According to DFT-r2SCAN, CsRb$_{2}$YF$_{6}$ [#163] has a heat of formation of -3.53 eV per atom. According to vdW-DF3-opt2, Sr$_{2}$SeI$_{2}$ [#164] has a calculated electronic band gap of 2.72 eV. According to r2SCAN+U fit to orders, Monte Carlo, Rb$_{2}$CrI$_{4}$Br [#107] (transition: Curie) has a Curie temperature from exchange parameters fitted to energies of magnetic configurations of 3 K. According to DFT-r2SCAN, Ti$_{3}$C$_{2}$ [#12] has a net magnetic moment μ of 0.00 μB per atom.